{"formula": "MoFe2", "sg": "Fd-3m", "xc": "r2SCAN meta-GGA", "Mo 4d partial density of states at the Fermi level per eV per Mo atom": 1.33, "Fe 3d partial density of states at the Fermi level per eV per Fe atom": 0.73}